Relaxed structures from a DFT study of these cases:
- the reaction Cu(CH3CN)* + CH3CN(g) → Cu(CH3CN)2* at a top Cu atom (originally bonded to 3 Cl) on CuCl(110)
- the reaction Cu* + Cl* → Cu vacancy + CuCl(g) at a top Cu atom (originally bonded to 3 Cl) on CuCl(110)
- a top Cu atom (originally bonded to 3 Cl) carrying 1 CH3CN on CuCl(110)
- a top Cu atom (originally bonded to 3 Cl) carrying 2 CH3CN on CuCl(110)

They can include metastable forms and reference structures, such as a clean host or a free molecule. Learned potentials proposed many of the starting structures, and made any amorphous part.

A slab (C4Cl40Cu40H6N2), relaxed in r2SCAN+rVV10 with the first 32 atoms held:
92
Lattice="13.0353 0 0 -4.3451 12.2898 0 0 0 27.5" pbc="T T F"
Cl 12.092 0.632 6
Cl 7.573 3.756 6.148
Cl -0.889 9.803 6.06
Cl 0.627 3.82 6.333
Cl 3.107 6.953 6.313
Cl 5.099 0.715 6.448
Cl 9.608 7.147 6.45
Cl 5.309 10.296 6.463
Cu 8.016 5.711 7.099
Cu 1.366 5.764 7.077
Cu 10.294 0.225 7.222
Cu 11.758 2.483 7.181
Cu 5.871 2.699 7.224
Cu 3.611 8.974 7.188
Cu -2.691 9.455 7.328
Cu -1.094 11.67 7.266
Cu 2.145 3.43 7.918
Cu 6.045 8.844 7.964
Cu 6.531 0.424 8.143
Cu -1.965 7.074 8.071
Cl 1.945 0.923 8.221
Cl 4.275 4.064 8.2
Cu 4.342 6.754 8.201
Cu 12.612 0.35 8.257
Cu 8.169 3.28 8.26
Cl 10.572 4.003 8.264
Cu -0.366 9.421 8.283
Cl 8.449 10.142 8.255
Cl 1.986 10.181 8.281
Cl 8.697 0.835 8.622
Cl 6.624 6.789 8.587
Cl 0.17 7.002 8.607
Cu 11.814 2.809 9.72
Cu 3.288 8.993 9.699
Cu 5.468 2.953 9.796
Cu -3.253 9.283 9.865
Cu -1.177 12.26 9.868
Cl 0.98 3.725 10.056
Cl 5.417 9.898 10.147
Cl 5.367 0.69 10.241
Cl 9.863 6.953 10.193
Cl 3.271 6.814 10.281
Cl 11.861 0.635 10.378
Cl 7.598 3.828 10.364
Cl -1.102 9.986 10.362
Cu 1.122 5.928 10.656
Cu 5.315 12.074 10.73
Cu 7.851 6.08 10.841
Cl 2.224 0.806 11.942
Cl 4.458 3.688 11.892
Cl 11.034 3.86 11.909
Cl 2.233 9.893 11.864
Cu 2.216 3.649 12.017
Cl 8.6 9.953 11.967
Cl 8.413 0.901 12.205
Cl -0.141 7.039 12.237
Cl 6.352 7.058 12.247
Cu 6.183 9.522 12.236
Cu 10.483 6.225 12.28
Cu 1.81 12.111 12.346
Cu 0.151 0.188 12.399
Cu 8.886 3.992 12.43
Cu 4.041 5.781 12.415
Cu 0.063 9.566 12.417
Cu -0.612 2.545 13.238
Cu 1.606 5.827 13.15
Cu 9.623 8.478 13.23
Cu 5.205 11.647 13.316
Cu -0.645 11.907 13.273
Cu 8.174 6.277 13.372
Cu 3.823 9.497 13.385
Cl 11.665 0.595 13.98
Cl 1.068 3.785 14.018
Cl 3.258 7.161 13.989
Cl -1.472 9.954 14
Cl 7.507 4.174 14.107
Cl 5.324 0.856 14.15
Cl 10.098 6.778 14.533
Cl 5.744 9.806 14.48
Cu 2.782 11.739 14.934
H 10.229 3.185 15.119
H 0.179 7.589 15.065
N 1.991 10.123 15.365
N 8.361 0.719 15.508
C 1.352 9.2 15.634
C 9.031 1.623 15.756
C 0.571 8.044 15.978
C 9.886 2.739 16.057
H 1.195 7.32 16.504
H 10.747 2.403 16.635
H 9.323 3.495 16.605
H -0.273 8.344 16.602

A slab (C4Cl40Cu40H6N2), relaxed in r2SCAN+rVV10 with the first 32 atoms held:
92
Lattice="13.0353 0 0 -4.3451 12.2898 0 0 0 27.5" pbc="T T F"
Cl 12.092 0.632 6
Cl 7.573 3.756 6.148
Cl -0.889 9.803 6.06
Cl 0.627 3.82 6.333
Cl 3.107 6.953 6.313
Cl 5.099 0.715 6.448
Cl 9.608 7.147 6.45
Cl 5.309 10.296 6.463
Cu 8.016 5.711 7.099
Cu 1.366 5.764 7.077
Cu 10.294 0.225 7.222
Cu 11.758 2.483 7.181
Cu 5.871 2.699 7.224
Cu 3.611 8.974 7.188
Cu -2.691 9.455 7.328
Cu -1.094 11.67 7.266
Cu 2.145 3.43 7.918
Cu 6.045 8.844 7.964
Cu 6.531 0.424 8.143
Cu -1.965 7.074 8.071
Cl 1.945 0.923 8.221
Cl 4.275 4.064 8.2
Cu 4.342 6.754 8.201
Cu 12.612 0.35 8.257
Cu 8.169 3.28 8.26
Cl 10.572 4.003 8.264
Cu -0.366 9.421 8.283
Cl 8.449 10.142 8.255
Cl 1.986 10.181 8.281
Cl 8.697 0.835 8.622
Cl 6.624 6.789 8.587
Cl 0.17 7.002 8.607
Cu 11.814 2.808 9.72
Cu 3.302 8.997 9.695
Cu 5.458 2.946 9.798
Cu -3.246 9.279 9.856
Cu -1.176 12.236 9.852
Cl 0.98 3.726 10.054
Cl 5.422 9.901 10.15
Cl 5.364 0.684 10.24
Cl 9.86 6.95 10.193
Cl 3.27 6.815 10.279
Cl 11.865 0.636 10.377
Cl 7.595 3.82 10.364
Cl -1.099 9.976 10.366
Cu 1.122 5.927 10.661
Cu 5.326 12.083 10.727
Cu 7.85 6.068 10.842
Cl 2.221 0.799 11.931
Cl 4.454 3.681 11.892
Cl 11.034 3.859 11.907
Cl 2.236 9.885 11.866
Cu 2.211 3.638 12.015
Cl 8.604 9.95 11.968
Cl 8.41 0.889 12.206
Cl -0.141 7.036 12.24
Cl 6.355 7.052 12.246
Cu 6.192 9.51 12.238
Cu 10.483 6.23 12.282
Cu 1.8 12.102 12.345
Cu 0.157 0.177 12.413
Cu 8.887 3.982 12.431
Cu 4.021 5.776 12.396
Cu 0.067 9.572 12.427
Cu -0.621 2.539 13.234
Cu 1.596 5.813 13.156
Cu 9.633 8.484 13.236
Cu 5.187 11.628 13.317
Cu -0.655 11.913 13.267
Cu 8.174 6.266 13.374
Cu 3.816 9.476 13.396
Cl 11.662 0.588 13.979
Cl 1.067 3.769 14.017
Cl 3.256 7.146 13.99
Cl -1.469 9.953 14.005
Cl 7.509 4.163 14.108
Cl 5.325 0.844 14.155
Cl 10.096 6.775 14.532
Cl 5.744 9.795 14.479
Cu 2.791 11.727 14.928
H 10.238 3.173 15.133
H 0.19 7.574 15.074
N 1.998 10.112 15.362
N 8.365 0.708 15.508
C 1.354 9.194 15.637
C 9.034 1.613 15.759
C 0.57 8.041 15.986
C 9.886 2.729 16.068
H 1.187 7.325 16.53
H 9.316 3.485 16.609
H -0.281 8.35 16.594
H 10.742 2.394 16.656

A slab (C4Cl40Cu40H6N2), relaxed in r2SCAN+rVV10 with the first 32 atoms held:
92
Lattice="13.0353 0 0 -4.3451 12.2898 0 0 0 27.5" pbc="T T F"
Cl 12.092 0.632 6
Cl 7.573 3.756 6.148
Cl -0.889 9.803 6.06
Cl 0.627 3.82 6.333
Cl 3.107 6.953 6.313
Cl 5.099 0.715 6.448
Cl 9.608 7.147 6.45
Cl 5.309 10.296 6.463
Cu 8.016 5.711 7.099
Cu 1.366 5.764 7.077
Cu 10.294 0.225 7.222
Cu 11.758 2.483 7.181
Cu 5.871 2.699 7.224
Cu 3.611 8.974 7.188
Cu -2.691 9.455 7.328
Cu -1.094 11.67 7.266
Cu 2.145 3.43 7.918
Cu 6.045 8.844 7.964
Cu 6.531 0.424 8.143
Cu -1.965 7.074 8.071
Cl 1.945 0.923 8.221
Cl 4.275 4.064 8.2
Cu 4.342 6.754 8.201
Cu 12.612 0.35 8.257
Cu 8.169 3.28 8.26
Cl 10.572 4.003 8.264
Cu -0.366 9.421 8.283
Cl 8.449 10.142 8.255
Cl 1.986 10.181 8.281
Cl 8.697 0.835 8.622
Cl 6.624 6.789 8.587
Cl 0.17 7.002 8.607
Cu 11.814 2.809 9.72
Cu 3.287 8.993 9.699
Cu 5.472 2.954 9.795
Cu -3.25 9.282 9.862
Cu -1.175 12.262 9.867
Cl 0.981 3.723 10.055
Cl 5.417 9.895 10.146
Cl 5.368 0.691 10.241
Cl 9.864 6.953 10.194
Cl 3.27 6.814 10.281
Cl 11.859 0.634 10.376
Cl 7.6 3.83 10.364
Cl -1.102 9.988 10.361
Cu 1.121 5.926 10.656
Cu 5.312 12.069 10.731
Cu 7.85 6.083 10.839
Cl 2.222 0.805 11.942
Cl 4.458 3.687 11.891
Cl 11.037 3.86 11.908
Cl 2.231 9.895 11.867
Cu 2.215 3.649 12.016
Cl 8.601 9.952 11.967
Cl 8.413 0.901 12.204
Cl -0.141 7.039 12.237
Cl 6.352 7.06 12.246
Cu 6.184 9.521 12.236
Cu 10.484 6.224 12.282
Cu 1.81 12.116 12.345
Cu 0.148 0.182 12.393
Cu 8.89 3.99 12.432
Cu 4.037 5.779 12.41
Cu 0.058 9.561 12.414
Cu -0.611 2.543 13.238
Cu 1.605 5.827 13.151
Cu 9.628 8.48 13.232
Cu 5.2 11.643 13.314
Cu -0.646 11.906 13.271
Cu 8.175 6.277 13.371
Cu 3.822 9.494 13.385
Cl 11.665 0.594 13.977
Cl 1.068 3.784 14.017
Cl 3.259 7.16 13.989
Cl -1.471 9.952 14.002
Cl 7.505 4.175 14.103
Cl 5.321 0.855 14.15
Cl 10.098 6.778 14.533
Cl 5.744 9.805 14.48
Cu 2.782 11.74 14.931
H 10.259 3.165 15.129
H 0.177 7.59 15.068
N 1.991 10.124 15.363
N 8.359 0.721 15.503
C 1.353 9.201 15.634
C 9.026 1.627 15.755
C 0.574 8.044 15.98
C 9.876 2.745 16.063
H 1.201 7.319 16.501
H 9.294 3.517 16.568
H -0.266 8.343 16.609
H 10.711 2.419 16.683

A slab (C4Cl40Cu40H6N2), relaxed in r2SCAN+rVV10 with the first 32 atoms held:
92
Lattice="13.0353 0 0 -4.3451 12.2898 0 0 0 27.5" pbc="T T F"
Cl 12.092 0.632 6
Cl 7.573 3.756 6.148
Cl -0.889 9.803 6.06
Cl 0.627 3.82 6.333
Cl 3.107 6.953 6.313
Cl 5.099 0.715 6.448
Cl 9.608 7.147 6.45
Cl 5.309 10.296 6.463
Cu 8.016 5.711 7.099
Cu 1.366 5.764 7.077
Cu 10.294 0.225 7.222
Cu 11.758 2.483 7.181
Cu 5.871 2.699 7.224
Cu 3.611 8.974 7.188
Cu -2.691 9.455 7.328
Cu -1.094 11.67 7.266
Cu 2.145 3.43 7.918
Cu 6.045 8.844 7.964
Cu 6.531 0.424 8.143
Cu -1.965 7.074 8.071
Cl 1.945 0.923 8.221
Cl 4.275 4.064 8.2
Cu 4.342 6.754 8.201
Cu 12.612 0.35 8.257
Cu 8.169 3.28 8.26
Cl 10.572 4.003 8.264
Cu -0.366 9.421 8.283
Cl 8.449 10.142 8.255
Cl 1.986 10.181 8.281
Cl 8.697 0.835 8.622
Cl 6.624 6.789 8.587
Cl 0.17 7.002 8.607
Cu 11.816 2.807 9.719
Cu 3.294 8.994 9.698
Cu 5.473 2.952 9.794
Cu -3.253 9.278 9.862
Cu -1.171 12.257 9.862
Cl 0.982 3.723 10.056
Cl 5.417 9.903 10.147
Cl 5.37 0.688 10.242
Cl 9.862 6.951 10.193
Cl 3.269 6.813 10.279
Cl 11.858 0.634 10.376
Cl 7.604 3.82 10.368
Cl -1.104 9.985 10.361
Cu 1.117 5.927 10.655
Cu 5.308 12.08 10.732
Cu 7.852 6.07 10.839
Cl 2.226 0.805 11.938
Cl 4.462 3.682 11.89
Cl 11.036 3.863 11.902
Cl 2.229 9.885 11.864
Cu 2.22 3.642 12.016
Cl 8.6 9.952 11.963
Cl 8.411 0.899 12.217
Cl -0.143 7.037 12.238
Cl 6.351 7.056 12.239
Cu 6.185 9.517 12.235
Cu 10.483 6.227 12.283
Cu 1.811 12.104 12.347
Cu 0.153 0.19 12.393
Cu 4.033 5.776 12.402
Cu 0.058 9.565 12.415
Cu 8.899 3.989 12.451
Cu 1.601 5.818 13.149
Cu -0.631 2.545 13.239
Cu 9.628 8.484 13.232
Cu 5.187 11.633 13.321
Cu -0.647 11.909 13.269
Cu 8.173 6.283 13.367
Cu 3.815 9.482 13.391
Cl 11.663 0.587 13.971
Cl 1.063 3.774 14.012
Cl 3.257 7.147 13.988
Cl -1.474 9.954 14
Cl 7.5 4.179 14.107
Cl 5.33 0.84 14.159
Cl 10.092 6.781 14.533
Cl 5.744 9.796 14.477
Cu 2.781 11.703 14.921
H 0.164 7.558 15.06
N 1.977 10.092 15.352
N 8.359 0.66 15.546
C 1.335 9.173 15.625
H 10.843 2.526 15.848
C 9.017 1.549 15.871
H 9.399 3.576 15.86
C 0.553 8.018 15.972
C 9.841 2.661 16.262
H 1.176 7.296 16.503
H -0.293 8.32 16.591
H 9.901 2.719 17.349
